When a (100)-oriented surface of CaGaInPd2 (space group P4/nmm, No. 129) (6.5 Å film) is calculated with DFT (PBEsol), the surface energy per unit area is 1.0 J m-2.
When Al4AsGaP4 (space group I-4, No. 82) is calculated with HSE06 hybrid DFT, the a-axis lattice constant is 8.718 angstrom and the unit-cell parameter c is 5.514 angstrom.
We ran PET-OMAD-S (machine-learned potential) on Ba6S4Se (space group C2/m, No. 12) and found that its arithmetic mean of the Voigt and Reuss shear moduli is 19.37 GPa, its Young's modulus (Voigt–Reuss–Hill average) is 48.52 GPa, its maximum phonon frequency at Γ (simulation cell) is 196.6 cm-1, its E_mix (ref. Ba6S5 and Ba6Se5, both C2/m) is 3.013 meV atom⁻¹, its Poisson's ratio (Voigt–Reuss–Hill average) is 0.252 and its polycrystalline longitudinal sound velocity is 3.629 km s⁻¹.
We ran DFT (PBEsol) on the (100) surface of NbNiSi2 (space group P4/nmm) (5.3 Å film) and found that its average nearest-neighbor distance is 2.389 angstrom, its film thickness (nucleus to nucleus) is 3.659 angstrom and its shortest interatomic distance is 2.237 angstrom.
When Sn4Ge4Se7S5 (space group P1) is calculated with r2SCAN meta-GGA (remark: doubtful: it includes the strain energy of another functional's geometry), the E_mix (ref. SnGeSe3 and SnGeS3, both P21/c) is 5.060 meV atom⁻¹.
When Li2ThAs2 (space group P-3m1) is calculated with rVV10, the computed largest E_g near the Fermi energy is 1.067 eV and the computed HOMO-LUMO gap is 1.067 eV.
We ran DFT-LDA on boron substituting for copper in BaCu2O2 (space group I41/amd, No. 141) (1 in 12) (remark: doubtful: it includes the strain energy of another functional's geometry) and found that its ΔE_sub is -0.8 eV.
We ran EAM (force field) on a (110)-oriented surface of AuTiZr2 (space group P4/mmm, No. 123) (6.6 Å film) and found that its surface energy per unit area is 1.3 J m-2.
When a neutral barium-site vacancy (next to 6 As and 8 Pd) in As3Ba2Pd3 (space group Immm, No. 71) (32-atom cell, from the pure elements) is calculated with PET-MAD-S 1.6 (machine-learned potential), the formation energy E_f is 4.2 eV.
When a (010)-oriented surface of Ni3Pd (space group C2/m, No. 12) (3.9 Å film) is calculated with PET-OMat-S (machine-learned potential), the surface energy per unit area is 2.0 J m-2.
We ran r2SCAN meta-GGA on As2Ga5N3 (space group C2, No. 5) and found that its formation energy is -0.4 eV atom⁻¹.
We ran r2SCAN meta-GGA on lead substituting for antimony (site 3 of 3) in La4Ni3Sb8 (space group Fmm2, No. 42) (1 in 16) and found that its ΔE_sub is 1.0 eV.
We ran TASK on a (10-10)-oriented surface of GaIrSc (space group P-62m, No. 189) (18.2 Å film) and found that its computed band gap is 0.0 eV.
When P substituting for S (site 3 of 3) in Y3CuGeS7 (space group P63) (1 in 14) is calculated with r2SCAN meta-GGA, the computed largest E_g near the Fermi energy is 1.415 eV and the computed HOMO-LUMO gap is 0.223 eV. Experimentally, undoped Y3CuGeS7 (hexagonal, P63) has a band gap of 2.12 eV (approximate).
We ran HISS on the (11-20) surface of BaCeN2 (space group P63/mmc) (7.3 Å film) and found that its electron affinity χ is 0.9 eV.
When a (110)-oriented surface of GeNiV (space group Pnma, No. 62) (4.6 Å film) is calculated with DFT (PBEsol), the electron work function is 4.6 eV.
We ran SevenNet-0 (machine-learned potential) on AsBa2In2P (space group Pmn21, No. 31) and found that its S-wave velocity of the polycrystalline material is 1.554 km s⁻¹ and its Debye temperature from elastic constants is 162.3 K.
We ran HSE12s on the (110) surface of MgAg8Sn2 (space group C2/m) (3.9 Å film) and found that its density of states N(E) averaged over approximately E_F ± 0.2 eV is 0.364 states/eV per atom.
When the neutral strontium self-interstitial in CuO6SrTe (space group P312, No. 149) (27-atom cell) is calculated with r2SCAN meta-GGA (remark: doubtful), the spin polarisation of the electronic states near the Fermi level is 95.76 % and the total spin magnetic moment of the cell is 5 Bohr magnetons.
We ran r2SCAN meta-GGA on hexagonal InNi3 and found that its a-axis lattice constant is 5.290 angstrom and its unit-cell parameter c is 4.180 angstrom. When it is measured, a = 5.32, c = 4.24 Å (Ni3Sn type).
When tantalum substituting for indium in rock-salt InTe (1 in 16) is calculated with AM05 (remark: doubtful: it includes the strain energy of another functional's geometry), the ΔE_sub is 1.2 eV.
When As3P2SbSc3Y3 (space group Cm, No. 8) is calculated with r2SCAN meta-GGA, the bulk modulus B is 83 GPa.
When a neutral H interstitial in La2Ir4ZnGe3 (space group P-4m2) (30-atom cell) is calculated with r2SCAN+SOC, the density of states N(E) averaged over approximately E_F ± 0.4 eV is 0.485 states/eV per atom.
We ran mBJ on monoclinic HNaO (space group P21/m, No. 11) and found that its computed largest E_g near the Fermi energy is 6.901 eV and its computed HOMO-LUMO gap is 6.901 eV.